[HSE06 (partly with r2SCAN force constants) + T-matrix and Boltzmann transport] diamond (carbon), substitutional B, charge state -1, free-carrier scattering neglected, defect concentration 1 × 10²⁰ cm⁻³ (remark: the same calculation in r2SCAN missed its lab check on dopants that give free carriers): average phonon-defect scattering rate at 4 THz = 0.0061 ns⁻¹, average phonon-defect scattering rate at 6 THz = 0.031 ns⁻¹, average phonon-defect scattering rate at 8 THz = 0.10 ns⁻¹, average phonon-defect scattering rate at 12 THz = 0.60 ns⁻¹, average phonon-defect scattering rate at 16 THz = 3.9 ns⁻¹, average phonon-defect scattering rate at 24 THz = 9.7 ns⁻¹
[r2SCAN + T-matrix and Boltzmann transport] 4H-SiC in P63mc, Cr on Si's site, 4H polytype, hexagonal (h) Si site, neutral, 2 unpaired electrons, 1e20 defects/cm³ (remark: this method missed its lab check; leaves out scattering by the defect's spin or reorientation): average phonon-defect scattering rate at 2 THz = 0.13 ns⁻¹, average phonon-defect scattering rate at 3 THz = 0.77 ns⁻¹, average phonon-defect scattering rate at 4 THz = 3.3 ns⁻¹, average phonon-defect scattering rate at 6 THz = 87 ns⁻¹, average phonon-defect scattering rate at 8 THz = 120 ns⁻¹, average phonon-defect scattering rate at 12 THz = 64 ns⁻¹
[r2SCAN + T-matrix and Boltzmann transport] BN (boron nitride) in #216, O interstitial, 1 × 10²⁰ cm⁻³ defects in the +1 charge state, 1 unpaired electron each, excluding scattering by free carriers (remark: this method missed its lab check on dopants that give free carriers; the defect's scattering is probably a little low; leaves out scattering by the defect's spin or reorientation): average phonon-defect scattering rate at 3 THz = 0.13 ns⁻¹, average phonon-defect scattering rate at 4 THz = 0.43 ns⁻¹, average phonon-defect scattering rate at 6 THz = 2.8 ns⁻¹, average phonon-defect scattering rate at 8 THz = 15 ns⁻¹, average phonon-defect scattering rate at 12 THz = 130 ns⁻¹, average phonon-defect scattering rate at 16 THz = 120 ns⁻¹
[r2SCAN + T-matrix and Boltzmann transport] wurtzite ZnO in P63mc, Mg on Zn's site, neutral, 1e20 defects/cm³ (remark: this method missed its lab check): average phonon-defect scattering rate at 1.5 THz = 0.44 ns⁻¹, average phonon-defect scattering rate at 2 THz = 1.3 ns⁻¹, average phonon-defect scattering rate at 3 THz = 12 ns⁻¹, average phonon-defect scattering rate at 4 THz = 29 ns⁻¹
[HSE06 (partly with r2SCAN force constants) + T-matrix and Boltzmann transport] GaN (gallium nitride), Ni interstitial, 1 × 10^20 defects per cm^3, each with charge +2 and 2 unpaired electrons, no phonon scattering by free carriers (remark: the same calculation in r2SCAN missed its lab check on dopants that give free carriers; the defect's scattering is probably a little low; leaves out scattering by the defect's spin or reorientation): average phonon-defect scattering rate at 1 THz = 0.059 ns⁻¹, average phonon-defect scattering rate at 1.5 THz = 0.35 ns⁻¹, average phonon-defect scattering rate at 2 THz = 1.3 ns⁻¹, average phonon-defect scattering rate at 3 THz = 14 ns⁻¹, average phonon-defect scattering rate at 4 THz = 130 ns⁻¹, average phonon-defect scattering rate at 6 THz = 94 ns⁻¹
[PBEsol (partly with r2SCAN force constants) + T-matrix and Boltzmann transport] bixbyite indium oxide, Li interstitial, charge state +1, free-carrier scattering neglected, defect concentration 1 × 10²⁰ cm⁻³ (remark: the same calculation in r2SCAN missed its lab check on dopants that give free carriers; the defect's scattering is probably a little low): average phonon-defect scattering rate at 0.5 THz = 0.0099 ns⁻¹, average phonon-defect scattering rate at 1 THz = 0.17 ns⁻¹, average phonon-defect scattering rate at 1.5 THz = 1.0 ns⁻¹, average phonon-defect scattering rate at 2 THz = 4.1 ns⁻¹, average phonon-defect scattering rate at 3 THz = 49 ns⁻¹, average phonon-defect scattering rate at 4 THz = 49 ns⁻¹
[HSE06 (partly with r2SCAN force constants) + T-matrix and Boltzmann transport] β-gallium oxide, Se replacing O, threefold-coordinated O site with two octahedral Ga neighbors, neutral charge state, defect concentration 1×10²⁰ cm⁻³ (remark: the same calculation in r2SCAN missed its lab check): average phonon-defect scattering rate at 1.5 THz = 1.5 ns⁻¹, average phonon-defect scattering rate at 2 THz = 7.8 ns⁻¹, average phonon-defect scattering rate at 3 THz = 48 ns⁻¹, average phonon-defect scattering rate at 4 THz = 110 ns⁻¹, average phonon-defect scattering rate at 6 THz = 83 ns⁻¹
[PBEsol (partly with r2SCAN force constants) + T-matrix and Boltzmann transport] ZnTe (zinc telluride), Cd replacing Zn, charge q = 0, n_def = 1×10²⁰ cm⁻³ (remark: the same calculation in r2SCAN missed its lab check; a lower structure may have been missed; this charge state may not be the stable one): average phonon-defect scattering rate at 0.5 THz = 0.036 ns⁻¹, average phonon-defect scattering rate at 1 THz = 4.1 ns⁻¹, average phonon-defect scattering rate at 1.5 THz = 33 ns⁻¹, average phonon-defect scattering rate at 2 THz = 17 ns⁻¹
[r2SCAN + T-matrix and Boltzmann transport] β-silicon nitride, O replacing N, 1 × 10²⁰ cm⁻³ defects of charge -1 at the N(2c) site on the C_3 axis, excluding scattering by free carriers (remark: this method missed its lab check on dopants that give free carriers; the defect's scattering is probably a little low; this method makes the pure crystal's conductivity far too high): average phonon-defect scattering rate at 2 THz = 0.44 ns⁻¹, average phonon-defect scattering rate at 3 THz = 6.4 ns⁻¹, average phonon-defect scattering rate at 4 THz = 8.2 ns⁻¹, average phonon-defect scattering rate at 6 THz = 130 ns⁻¹, average phonon-defect scattering rate at 8 THz = 130 ns⁻¹, average phonon-defect scattering rate at 12 THz = 140 ns⁻¹
[HSE06 (partly with r2SCAN force constants) + T-matrix and Boltzmann transport] Ge (germanium), B interstitial, charge state +1, free-carrier scattering neglected, defect concentration 1 × 10²⁰ cm⁻³ (remark: the same calculation in r2SCAN missed its lab check on dopants that give free carriers; from a small supercell, whose images affect the defect strongly): average phonon-defect scattering rate at 0.5 THz = 0.0050 ns⁻¹, average phonon-defect scattering rate at 1 THz = 0.13 ns⁻¹, average phonon-defect scattering rate at 1.5 THz = 1.5 ns⁻¹, average phonon-defect scattering rate at 2 THz = 36 ns⁻¹, average phonon-defect scattering rate at 3 THz = 100 ns⁻¹, average phonon-defect scattering rate at 4 THz = 87 ns⁻¹
[PBEsol (partly with r2SCAN force constants) + T-matrix and Boltzmann transport] InP (indium phosphide), Sn replacing In, charge state +1, free-carrier scattering neglected, defect concentration 1 × 10²⁰ cm⁻³ (remark: the same calculation in r2SCAN missed its lab check on dopants that give free carriers; the defect's scattering is probably a little low): average phonon-defect scattering rate at 0.5 THz = 0.0045 ns⁻¹, average phonon-defect scattering rate at 1 THz = 0.096 ns⁻¹, average phonon-defect scattering rate at 1.5 THz = 2.3 ns⁻¹, average phonon-defect scattering rate at 2 THz = 18 ns⁻¹, average phonon-defect scattering rate at 3 THz = 6.7 ns⁻¹
[PBEsol (partly with r2SCAN force constants) + T-matrix and Boltzmann transport] AlN (aluminum nitride), W replacing Al, 1 × 10^20 defects per cm^3, each with charge +1 and 2 unpaired electrons, no phonon scattering by free carriers (remark: the same calculation in r2SCAN missed its lab check on dopants that give free carriers; the defect's scattering is probably a little low; leaves out scattering by the defect's spin or reorientation): average phonon-defect scattering rate at 2 THz = 27 ns⁻¹, average phonon-defect scattering rate at 3 THz = 230 ns⁻¹, average phonon-defect scattering rate at 4 THz = 280 ns⁻¹, average phonon-defect scattering rate at 6 THz = 88 ns⁻¹, average phonon-defect scattering rate at 8 THz = 100 ns⁻¹, average phonon-defect scattering rate at 12 THz = 97 ns⁻¹
[PBEsol (partly with r2SCAN force constants) + T-matrix and Boltzmann transport] AlSb (aluminum antimonide), Ga replacing Al, charge q = 0, n_def = 1×10²⁰ cm⁻³ (remark: the same calculation in r2SCAN missed its lab check): average phonon-defect scattering rate at 0.5 THz = 0.012 ns⁻¹, average phonon-defect scattering rate at 1 THz = 0.32 ns⁻¹, average phonon-defect scattering rate at 1.5 THz = 8.0 ns⁻¹, average phonon-defect scattering rate at 2 THz = 12 ns⁻¹, average phonon-defect scattering rate at 3 THz = 2.7 ns⁻¹
[PBEsol (partly with r2SCAN force constants) + T-matrix and Boltzmann transport] alpha-alumina in #167, Mn replacing Al, 1 × 10^20 defects per cm^3, each with charge +1 and 3 unpaired electrons, no phonon scattering by free carriers (remark: the same calculation in r2SCAN missed its lab check on dopants that give free carriers; the defect's scattering is probably a little low; leaves out scattering by the defect's spin or reorientation): average phonon-defect scattering rate at 2 THz = 0.17 ns⁻¹, average phonon-defect scattering rate at 3 THz = 1.0 ns⁻¹, average phonon-defect scattering rate at 4 THz = 4.0 ns⁻¹, average phonon-defect scattering rate at 6 THz = 43 ns⁻¹, average phonon-defect scattering rate at 8 THz = 62 ns⁻¹, average phonon-defect scattering rate at 12 THz = 71 ns⁻¹
[HSE06 (partly with r2SCAN force constants) + T-matrix and Boltzmann transport] ZnInGaO4 (indium gallium zinc oxide) in #160, La replacing Zn, ordered structure, +1 charge state, defect concentration 1×10²⁰ cm⁻³, electron-phonon scattering neglected (remark: the same calculation in r2SCAN missed its lab check on dopants that give free carriers; the defect's scattering is probably a little low; the real, disordered material conducts heat much less well): average phonon-defect scattering rate at 0.5 THz = 0.20 ns⁻¹, average phonon-defect scattering rate at 1 THz = 4.6 ns⁻¹, average phonon-defect scattering rate at 1.5 THz = 120 ns⁻¹, average phonon-defect scattering rate at 2 THz = 190 ns⁻¹, average phonon-defect scattering rate at 3 THz = 74 ns⁻¹, average phonon-defect scattering rate at 4 THz = 66 ns⁻¹
[HSE06 (partly with r2SCAN force constants) + T-matrix and Boltzmann transport] GaAs (gallium arsenide), Ag replacing Ga, charge state -2, free-carrier scattering neglected, defect concentration 1 × 10²⁰ cm⁻³ (remark: the same calculation in r2SCAN missed its lab check on dopants that give free carriers; the defect's scattering is probably a little low): average phonon-defect scattering rate at 0.5 THz = 0.034 ns⁻¹, average phonon-defect scattering rate at 1 THz = 1.0 ns⁻¹, average phonon-defect scattering rate at 1.5 THz = 81 ns⁻¹, average phonon-defect scattering rate at 2 THz = 62 ns⁻¹, average phonon-defect scattering rate at 3 THz = 59 ns⁻¹, average phonon-defect scattering rate at 4 THz = 4.9 ns⁻¹
[PBEsol (partly with r2SCAN force constants) + T-matrix and Boltzmann transport] zinc-blende GeSi, Mg interstitial, ordered structure, +2 charge state, defect concentration 1×10²⁰ cm⁻³, electron-phonon scattering neglected (remark: the same calculation in r2SCAN missed its lab check on dopants that give free carriers; the real, disordered material conducts heat much less well): average phonon-defect scattering rate at 0.5 THz = 0.0035 ns⁻¹, average phonon-defect scattering rate at 1 THz = 0.074 ns⁻¹, average phonon-defect scattering rate at 1.5 THz = 0.56 ns⁻¹, average phonon-defect scattering rate at 2 THz = 4.0 ns⁻¹, average phonon-defect scattering rate at 3 THz = 51 ns⁻¹, average phonon-defect scattering rate at 4 THz = 70 ns⁻¹
[r2SCAN + T-matrix and Boltzmann transport] Si (silicon), Fe interstitial, 1 × 10^20 defects per cm^3, each with charge +1 and 3 unpaired electrons, no phonon scattering by free carriers (remark: this method missed its lab check on dopants that give free carriers; leaves out scattering by the defect's spin or reorientation; rough, as its electronic state depends on the k-points): average phonon-defect scattering rate at 1 THz = 0.14 ns⁻¹, average phonon-defect scattering rate at 1.5 THz = 0.93 ns⁻¹, average phonon-defect scattering rate at 2 THz = 5.6 ns⁻¹, average phonon-defect scattering rate at 3 THz = 68 ns⁻¹, average phonon-defect scattering rate at 4 THz = 78 ns⁻¹, average phonon-defect scattering rate at 6 THz = 91 ns⁻¹
[r2SCAN + T-matrix and Boltzmann transport] InAs (indium arsenide), Cu interstitial, charge state +1, free-carrier scattering neglected, defect concentration 1 × 10²⁰ cm⁻³ (remark: this method missed its lab check on dopants that give free carriers; the defect's scattering is probably a little low; the host's gap nearly or wholly closes in this functional): average phonon-defect scattering rate at 0.5 THz = 0.054 ns⁻¹, average phonon-defect scattering rate at 1 THz = 3.3 ns⁻¹, average phonon-defect scattering rate at 1.5 THz = 43 ns⁻¹, average phonon-defect scattering rate at 2 THz = 45 ns⁻¹